Ge2AlTaO6 (R-3), R-3 order with 100% unlike pairs | HSE06 hybrid DFT (remark: doubtful: it includes the strain energy of another functional's geometry) | energy relative to the R3 ordering 0.478 meV atom⁻¹